Simulation summary

Crystal & System & Method & Remark & Result \\
\hline
gas-phase ion-pair formation e⁻ + AlMe2(OAc) → AlMe2⁺ + OAc⁻ + e⁻ & - & PBE0-D3(BJ)//ωB97X-D3(BJ) & not checked against measurements & E_th (thermochemical, 0 K) 8.90 eV \\
gas-phase reaction BiMe3 + H2O → BiMe2(OH) + CH4 & - & PBE0-D3(BJ) & - & transition-state imaginary wavenumber (magnitude) 1155 cm⁻¹; r‡(O···H), breaking 1.139 Å; r‡(Bi···C), breaking 2.716 Å; r‡(C···H), forming 1.490 Å; r‡(Bi···O), forming 2.352 Å \\
gas-phase reaction Ru(tBu-amd)2(CO)2 → Ru(tBu-amd)2(CO) + CO & tBu-amd: N,N'-di-tert-butylacetamidinato & PBE0-D3(BJ) & - & d(Ru-C) to the leaving ligand in the reactant 1.852 Å; summed Wiberg-Mayer bond order to the departing ligand 1.08; compliance-based force constant of the bond that breaks 330 N/m; QTAIM charge of the leaving ligand in the reactant -0.18 e; vertical electronic dissociation energy (unrelaxed fragments) 243 kJ mol⁻¹ \\
Cu at the coincidence interface of Rh(111) with Ta-terminated WC-type TaN(0001) & one solute atom per 1.00 nm², matched at 16:13 surface cells, rotated by 13.9°, TaN strained by 1.5% and 1.5% & r2SCAN & not checked against measurements; an idealized interface, with no sites tried inside the TaN; the host has moments that may be an artifact; the conductor would break within itself first & solute free-surface segregation energy, TaN fracture surface vs bulk Rh substitutional site (negative if favourable) -0.45 eV \\
gas-phase reaction AlMe2(NMe2) → AlMe2 + NMe2 & - & a collision-limit estimate on CCSD(T)//PBE0-D3(BJ) & not checked against measurements & log10(k∞,max/s⁻¹) at 200 °C -24.9; log10(k∞,max/s⁻¹) at 300 °C -17.2; log10(k∞,max/s⁻¹) at 400 °C -11.8 \\
Mo((CH3)3CN)(N(CH3)2)2 adsorbed on Si-terminated Mo3Si(110) & - & rev-vdW-DF2 & - & minimum adsorbate–surface Mo–Si distance 2.44 Å; minimum Mo(ads)-Mo(surf) bond distance 3.04 Å; minimum adsorbate–surface N–Si distance 1.88 Å; C–C bond length in the adsorbate 1.54 Å; longest intra-adsorbate Mo-N bond length 2.25 Å; longest intra-adsorbate C-N bond length 1.48 Å \\
wurtzite ZnO with Ca on 8.33% of the cation sites & (0001) film at -3% biaxial strain, one quasi-random Zn44Ca4O48 cell & r²SCAN+rVV10 & - & volume per cation 23.48 Å³; ratio of the c to the a lattice parameter 1.698; mean wurtzite internal parameter u 0.3665; average in-plane stress (positive = tensile, negative = compressive) -5.9 GPa \\
Sc/Nb co-doped tetragonal HfO2 (P42/nmc) with 6.25% Sc and 6.25% Nb on the cation sites & stress-free, one quasi-random Hf28Sc2Nb2O64 cell & LDA & not checked against measurements & computed band-gap energy (counting any defect levels) 3.3 eV \\
wurtzite-type CoO(0001) surface with a bridging OH coverage of 5.7 nm⁻² (model of the native oxide of Co) & reaction C6H6N* + H* → aniline at a full inhibitor layer of aniline (bound by aniline + OH* → C6H6N* + H2O; 3.6 per nm²), 1.40 nm² cell & transition-state theory on rev-vdW-DF2//r²SCAN+rVV10 & r2SCAN+rVV10 missed its lab check on layers' densities and losses; a lower path may exist; other bonds change too; this method nearly closes the oxide's gap & log10 of net reaction events per site per second at 150 °C, disregarding competing reactions 3.5; log10 of net reaction events per site per second at 250 °C, disregarding competing reactions 6.0; log10 of net reaction events per site per second at 350 °C, disregarding competing reactions 7.3; log10 of net reaction events per site per second at 450 °C, disregarding competing reactions 8.1 \\
β-ZrF4(-111) & reaction Zr* + 4 F* + 2 HCl(g) → Zr vacancy + ZrF2Cl2(g) + 2 HF(g) at a top Zr atom (originally bonded to 6 F), 1.80 nm² cell & rev-vdW-DF2//r²SCAN+rVV10 & r2SCAN+rVV10 missed its lab check on which materials etch & overall energy of reaction per atom etched 2.48 eV \\
gallium nitride & boron dopant on a gallium site, neutral & HSE06 (partly with r²SCAN force constants) + T-matrix & not checked against measurements; from a small supercell, whose images affect the defect strongly & frequency of resonant phonon scattering 7.7 THz \\
capture of a free electron by vapor-phase MoO2Cl2(AsH3) with dissociation to MoO2Cl2⁻ + AsH3 & - & ωB97M-V//ωB97X-D3(BJ) & not checked against measurements & E_th (thermochemical, 0 K) -2.75 eV \\